Simulation summary

DFT-r2SCAN gives non-polar orthorhombic (Pbcn) Hf0.75Zr0.25O2 with Ti on 3.12% of the cation sites (stress-free, one quasi-random Hf23Zr8TiO64 cell) (remark: not checked against measurements) an E − E_Pca2_1 of 23.7 meV per formula unit.

ωB97M-V/SMD//B3LYP-D4 predicts that the first intermediate in the aqueous cleavage of the Si-N bond of Si(NHSiH3)F2-NHSiH3 (a cluster model of silicon nitride) by H3PO4 (3 further explicit waters, etchant at 1 mol/L, associative path; at this point: adduct) has a Si-O Wiberg bond order (new bond) of 0.37.

r2SCAN+rVV10 gives the band of the bend of OH bonded to Ga and In (mixed with the bend of OH bonded to two Zn; the 3rd highest in wavenumber of 4 such; one mode per cell) at the reacting site after the step O-H* + O-WF5* → (O)2WF4* + HF (earlier: WF6 binds at O-H and loses F as HF) on amorphous InGaZnO4 with 6.9 OH per nm² (1.2 nm² cell) (remark: one small patch, and a learned potential made the glass; the product may have lower forms) a fraction of the band's vibrational character from the assigned motion of 69 %.

DFT-r2SCAN gives an O atom (bonded to 4 In; 3.05 Å from the defect) at interstitial H (charge +1; as a hydroxyl; nearest metals In at 2.6 Å, In at 2.6 Å, In at 2.6 Å, Ga at 2.7 Å and In at 2.8 Å) in non-crystalline In–Ga–Zn oxide with [In]:[Ga]:[Zn] = 3:1:1 (remark: not checked against measurements; a learned potential made the glass; includes a lasting rearrangement of the glass; without the cell's charged background, about 0.2 eV higher per unit of positive charge; with the core hole its sign may differ) an O 1s BE shift (initial state only) vs. mean O BE of the defect-free film of 0.25 eV and an O 1s binding energy shift in the initial-state approximation, relative to the same atom without the defect of 0.07 eV.

DFT-HSE06 gives the hafnium-fluorine pair (HfY–FO) in C-type Y2O3 (charge -1, spin 1/2, on the Y site with 6 O at a mean 2.28 Å, about C1 symmetry, nucleus: Y with 6 O at 2.24 to 2.39 Å, 3.77 Å from the atom with the most spin) (remark: hardly checked against measurements for such a metal; the orbital term is left out, and may be large; the isotropic part lacks core polarization) a ⁸⁹Y hyperfine A-tensor eigenvalue of smallest magnitude of -23.3 MHz, an intermediate-magnitude principal component of A(⁸⁹Y) of -24.3 MHz and a largest-magnitude principal value of the ⁸⁹Y hyperfine tensor of -32.9 MHz.

HSE06 (partly with r2SCAN force constants) + T-matrix and Boltzmann transport gives a tungsten dopant on an aluminum site (WAl) in wurtzite AlN (P63mc) (1×10²⁰ defects per cm³ in the +2 charge state, 1 unpaired spin each, without phonon-carrier scattering, isotropic average) (remark: the same calculation in r2SCAN missed its lab check on dopants that give free carriers; the defect's scattering is probably a little low; leaves out scattering by the defect's spin or reorientation; from a small supercell, whose images affect the defect strongly; the force constants are rough) a LTC at 300 K with the defect modelled solely by changes in interatomic force constants of 150 W/m·K.

DFT-r2SCAN predicts that an O vacancy near the interface of HfO2/SiO2 on Si(001) (model 2) (3.1 Å deep in a-HfO2, measured from interface 3, the 2nd SiO2/HfO2 interface, 3-fold Hf-coordinated site) (remark: one site in one model; shallow levels aren't counted; a nearby site is lower; a lower state of another sort isn't counted; includes a wider rearrangement of the stack; a lower structure may be missing) has a stable charge state q for EF = EV (Si) of 2 e and a charge state of lowest formation energy at the Si conduction band minimum of 1 e.

transition-state theory on HSE06-D3(BJ)//r2SCAN+rVV10 predicts that the reaction Si-H* + WCl5 → Si-WCl4* + HCl (ligand exchange on a hydrogen-ended surface) on Si(100)-(2×1), with one H on each dimer atom (1.18 nm² cell) (remark: not checked against measurements) has a log10 of the gas-surface reaction rate per available site (s⁻¹) at a reactant partial pressure of 1 Torr and 200 °C of 0.8, a log10 of the gas-surface reaction rate per available site (s⁻¹) at a reactant partial pressure of 1 Torr and 300 °C of 0.7, a log10 of the gas-surface reaction rate per available site (s⁻¹) at a reactant partial pressure of 1 Torr and 400 °C of 0.6, a decadic logarithm of the unimolecular rate constant (s⁻¹) for reaction of the adsorbed complex at 100 °C of 0.4, a decadic logarithm of the unimolecular rate constant (s⁻¹) for reaction of the adsorbed complex at 200 °C of 3.0 and a decadic logarithm of the unimolecular rate constant (s⁻¹) for reaction of the adsorbed complex at 300 °C of 4.8.

DFT-r2SCAN predicts that diffusion of Ti through the fcc Al lattice (remark: this method missed its lab check) has a Ti_Al–V_Al pair migration barrier of 1.68 eV.

DFT-HSE06 gives the vacancy-phosphorus pair (VSi–PSi) in zircon-type HfSiO4 (charge 0, spin 1/2, about C1 symmetry, nucleus: Hf with 8 O at 1.96 to 2.41 Å, 3.18 Å from the atom with the most spin) a spin density integrated over the atom's Voronoi cell of -0.001 electrons and an atomic d spin population ρd (PAW sphere) of -0.001 electrons.

ωB97M-V/C-PCM//B3LYP-D4 predicts that the aqueous cleavage of the Si-N bond of SiF3-NHCH3 (a cluster model of SiCN) by water (helped by H3PO4) (3 further explicit waters, etchant at 1 mol/L, associative path) (remark: this method missed its lab check) has a complexation free energy at 25 °C (reactant complex minus separated reactants) of 29.6 kJ mol⁻¹, a Gibbs free energy of the first intermediate (adduct) relative to the separated reactants at 25 °C of 9.4 kJ mol⁻¹, a G(TS2, 2 H transfers) − G(separated reactants) at 25 °C of 32.7 kJ mol⁻¹, a G(INT2, adduct) − G(separated reactants) at 25 °C of -44.4 kJ mol⁻¹, a Gibbs energy ΔG of transition state 3 (silicon–oxygen bond formation) at 25 °C with respect to the reactants at infinite separation of -24.8 kJ mol⁻¹ and an Int3 adduct free energy vs. free reactants (25 °C) of -58.0 kJ mol⁻¹.

DFT-HSE06 predicts that the F-decorated V_O near the interface between the (100) face of orthorhombic Hf0.5Zr0.5O2 and amorphous Al2O3 (at a depth of 0.7 Å in amorphous Al2O3 from interface 1) (remark: one site in one model; a lower structure may be missing; not checked against measurements) has a passivation reaction energy (negative if exothermic) exchanging atoms with F2 molecules, Fermi level at mid-gap of orthorhombic Hf0.5Zr0.5O2 of -4.39 eV and a passivation reaction energy (negative if exothermic) from HF, releasing 1/2 H2 (Fermi level at mid-gap of orthorhombic Hf0.5Zr0.5O2) of -1.49 eV.

DFT-r2SCAN gives Si on Hf's site next to interstitial O in HfO2 (Pca21) (charge -2, at a 3-fold site of O, C1 symmetry, local vibrational mode: the 3rd highest of 3 found about its light atoms) (remark: its lab check passed, but had no case like this; may lie within the host's longitudinal optical band) a ²⁸Si→³⁰Si isotope shift of the harmonic frequency for the defect's Si atom of -5.9 cm-1 and a Δω_harm (¹⁶O → ¹⁸O at the defect O) of -3.6 cm-1.

binary-encounter-Bethe (BEB) theory on G0W0 levels//ωB97X-D3(BJ) predicts that gaseous PtCp2 (name: bis(cyclopentadienyl)platinum) (remark: not checked against measurements) has a Maxwellian EII rate coefficient at kT_e = 2 eV of 2.3e-15 m³/s, a Maxwellian EII rate coefficient at kT_e = 3 eV of 1.3e-14 m³/s, a Maxwellian EII rate coefficient at kT_e = 5 eV of 6.3e-14 m³/s and a Maxwellian EII rate coefficient at kT_e = 10 eV of 2.7e-13 m³/s.

transition-state theory on RPBE//r2SCAN+rVV10 predicts that the reaction Cl* + H* → HCl(g) (recombinative desorption) at the two atoms of one dimer (Ga-Cl and As-H) on otherwise clean GaAs(001)-c(4×4)α (the dimer is the middle one of its block, 1.28 nm² cell) (remark: r2SCAN+rVV10 missed its lab check on barriers) has a common logarithm of the reaction rate constant over the barrier (s⁻¹) at T = 400 °C of 5.6, a common logarithm of the reaction rate constant over the barrier (s⁻¹) at T = 550 °C of 7.0 and a common logarithm of the reaction rate constant over the barrier (s⁻¹) at T = 700 °C of 7.9.

HSE06 on r2SCAN geometries predicts that an O atom (bonded to 1 In and 2 Ga at 1.82 to 2.18 Å) in indium gallium oxide (amorphous, 1 In per 5 Ga) (defect-free quenched configuration #6) (remark: such values missed their lab check; a learned potential made the glass) has a ¹⁷O QCC (C_Q) of 5.57 MHz.

CCSD(T) with measured sublimation enthalpies and rev-vdW-DF2's formation energy of the solid gives the reaction 2 Ni(CO)4(g) + 3/2 [Al(CH3)3]2(g) → Ni2Al3(s) + 9/2 C2H6(g) + 8 CO(g) a change in enthalpy on reaction, ΔH, at 298 K of -0.30 eV.

PBEsol on r2SCAN geometries predicts that vacancy-mediated migration of yttrium in Ta2AlC (P63/mmc) (initial configuration Y on Al site plus V(Al), ground-state pair has Y shifted to the Ta site) (remark: not checked against measurements; the host rearranges differently round the pair and the lone vacancy) has an Eb(solute–vacancy), with Eb > 0 for attraction of 0.27 eV.

harmonic transition-state theory on optB88-vdW//rev-vdW-DF2 predicts that RhF6* dissociation to RhF5* + F* on NH/Rh(111) with 6.0 NH species/nm² (periodic surface cell of 1.01 square nanometres) (remark: the same calculation in rev-vdW-DF2 missed its lab check on clean surfaces' barriers; the layer rearranges into a higher form than its reference, and a lower one may exist; any barrier to entering the layer is left out; may be too fast, as any rise to the separated fragments isn't counted) has a log₁₀ of the reaction probability per gas-surface collision at 300 °C, without blocking by the layer of 0.0.

DFT-r2SCAN gives an O atom (bonded to 1 In and 2 Ga; 2.52 Å from the defect) at an O vacancy holding two H (charge +2; as one H on metal and a hydroxyl; the missing O was bonded to 2 In and 1 Ga; nearest metals Ga at 1.8 Å, In at 2.1 Å, In at 2.5 Å, Ga at 2.9 Å and Zn at 3.1 Å) in amorphous In-Ga-Zn oxide (In:Ga:Zn = 2:3:1) (remark: not checked against measurements; a learned potential made the glass; without the cell's charged background, about 0.2 eV higher per unit of positive charge; with the core hole its sign may differ) an O 1s BE shift (initial state only) vs. mean O BE of the defect-free film of 0.20 eV and an O 1s binding energy shift in the initial-state approximation, relative to the same atom without the defect of 0.49 eV.

ωB97M-V/SMD//B3LYP-D4 predicts that the second intermediate in Si–O bond cleavage of Si(OH)2F-OSi(OH)3 (SiO2 cluster model) by HF in water (4 further explicit waters, etchant at 1 mol/L, associative path; at this point: adduct) has a Wiberg bond index (WBI) for the Si-O bond to the departing group of 0.39, an intrinsic atomic orbital partial charge on the central silicon atom of 1.99 e and an IAO atomic charge on the departing O atom of -0.86 e.

HSE06 on r2SCAN+rVV10 geometries gives a freestanding ZrO2 membrane with (110) faces and 6 cation layers, derived from the tetragonal P42/nmc polymorph (indexing cell 3.6 Å × 3.6 Å × 5.2 Å, O-to-NH substitution density of 1 per 26 Å² per side) (remark: not checked against measurements; the bare film is only metastable; it may have no barrier to the lower form; only metastable) a total-energy change per substitution of NH for O on the bare film, with uptake of NH3 and release of H2O (negative when energetically favoured) of 0.928 eV.

rev-vdW-DF2 gives Si3H8 adsorbed on Ni/Si-terminated NiSi(111) precovered with 1.3 iPr-amd per nm² (1.54 nm² cell, iPr-amd: N,N'-diisopropylacetamidinate) (remark: an adsorbed state may be short-lived; only a state on top of the layer, and a chemisorbed one may have been missed; it may split as it lands) a longest intra-adsorbate Si-H bond length of 1.50 Å and an adsorbate Si–Si bond length of 2.35 Å.

DFT-HSE06 predicts that the lanthanum-fluorine pair (LaZr–FO) in HfZrO4 (Pc) (alloy with ordered site occupancies, energetically preferred defect structure taken separately for each charge) (remark: not checked against measurements) has a ΔEf (q = 0) at a hydrostatic volume change ΔV/V0 = -1.5% of 273 meV, a ΔEf (q = 0) at a hydrostatic volume change ΔV/V0 = +1.5% of -266 meV, a ΔE_form (-2% biaxial strain, (001) plane, q = 0) of 493 meV, a ΔE_form (+2% biaxial strain, (001) plane, q = 0) of -465 meV, a change in defect formation energy at -1% strain under uniaxial stress along [100], charge state 0 of 74 meV and a change in defect formation energy at +1% strain under uniaxial stress along [100], charge state 0 of -72 meV.